Calculated properties

| Crystal | Symmetry | System | Functional | Result |
|---|---|---|---|---|
| GeH<sub>6</sub>Rb<sub>2</sub>Si | Pm, No. 6 | - | HISS | calculated VBM–CBM gap 3.24 eV |
| YScCu2Ga2 | P-3m1 | at 9 GPa | DFT-r2SCAN | dilatation ΔV/V -7.793 % |